Calculated properties

Calculations on an ordered monolayer of the phosphonic acid C12H27O3P (R-PO(OH)2 → RPO3H* + ½ H2, R = dodecyl) on clean Mo(110) single-crystal surface (4.77 molecules per nm², 1 per cell) with BEEF-vdW on rev-vdW-DF2 geometries (remark: this kind of calculation missed its lab check; such changes were mostly too negative) yield a work function difference (coated minus uncoated) of -2.59 eV.
With rev-vdW-DF2, we obtain for an ordered monolayer of the alcohol C8H18O (R-OH → RO* + ½ H2, R = octyl) on clean Co(0001) single-crystal surface (5.44 molecules per nm², 2 per cell) (remark: this kind of calculation missed its lab check; such changes were mostly too negative) a work function difference (coated minus uncoated) of -2.08 eV.
Calculations on an ordered monolayer of the amine C8H19N (R-NH2 → RNH2*, R = octyl) on bare W(110) (4.04 molecules per nm², 2 per cell) with r2SCAN+rVV10 on rev-vdW-DF2 geometries (remark: this kind of calculation missed its lab check; such changes were mostly too negative) yield a work function difference (coated minus uncoated) of -2.87 eV.
Calculations on an ordered monolayer of the phosphonic acid C18H39O3P (R-PO(OH)2 → RPO3* + H2, R = octadecyl) on clean Cu(100) single-crystal surface (4.51 molecules per nm², 2 per cell) with rev-vdW-DF2 (remark: this kind of calculation missed its lab check; such changes were mostly too negative) yield a work function difference (coated minus uncoated) of -0.04 eV.
Calculations on an ordered monolayer of the phosphonic acid C8H19O3P (R-PO(OH)2 → RPO3H* + H*, R = octyl, H* on a surface anion) on bare monoclinic WO3(001) (3.69 molecules per nm², 2 per cell) with BEEF-vdW on rev-vdW-DF2 geometries (remark: this kind of calculation missed its lab check; such changes were mostly too negative; protons moved, so the layer isn't quite the equation's product) yield a Φ_coated − Φ_uncoated (step in E_vac at zero band bending) of -2.06 eV.
With rev-vdW-DF2, we obtain for an ordered monolayer of the thiol C6H6S (R-SH → RS* + H*, R = phenyl, H* on a surface anion) on clean (0001) facet of α-phase Al2O3 (2.56 molecules per nm², 1 per cell) (remark: this kind of calculation missed its lab check; such changes were mostly too negative) a Φ_coated − Φ_uncoated (step in E_vac at zero band bending) of -0.51 eV.
Calculations on an ordered monolayer of the thiol C12H26S (R-SH → RS* + ½ H2, R = dodecyl) on bare TiN(100) surface (3.2 molecules per nm², 2 per cell) with rev-vdW-DF2 (remark: this kind of calculation missed its lab check; such changes were mostly too negative) yield a work function difference (coated minus uncoated) of 0.84 eV.
With optB88-vdW on rev-vdW-DF2 geometries, we obtain for an ordered monolayer of the thiol C18H38S (R-SH → RS* + ½ H2, R = octadecyl) on clean Ir(111) single-crystal surface (4.49 molecules per nm², 2 per cell) (remark: this kind of calculation missed its lab check; such changes were mostly too negative; noisy by about 0.05 eV) a work function difference (coated minus uncoated) of -2.07 eV.
With optB88-vdW on rev-vdW-DF2 geometries, we obtain for an ordered monolayer of the thiol C11H24OS (R-SH → RS* + H*, R = 11-hydroxyundecyl, H* on a surface anion) on clean anatase TiO2(101) surface (3.45 molecules per nm², 2 per cell) (remark: this kind of calculation missed its lab check; such changes were mostly too negative; protons moved, so the layer isn't quite the equation's product) a Φ_coated − Φ_uncoated (step in E_vac at zero band bending) of -0.78 eV.
With r2SCAN+rVV10 on rev-vdW-DF2 geometries, we obtain for an ordered monolayer of the alkyne C20H38 (R-C≡CH → RCC* + ½ H2, R = octadecyl) on clean Ru(0001) single-crystal surface (4.54 molecules per nm², 2 per cell) (remark: this kind of calculation missed its lab check; such changes were mostly too negative) a work function difference (coated minus uncoated) of -1.37 eV.
With optB88-vdW on rev-vdW-DF2 geometries, we obtain for an ordered monolayer of the thiol C18H38S (R-SH → RS* + H*, R = octadecyl, H* on a surface anion) on unmodified HfO2(001) in the monoclinic phase (2.53 molecules per nm², 2 per cell) (remark: this kind of calculation missed its lab check; such changes were mostly too negative; includes a rearrangement of the surface) a Φ_coated − Φ_uncoated (step in E_vac at zero band bending) of -0.62 eV.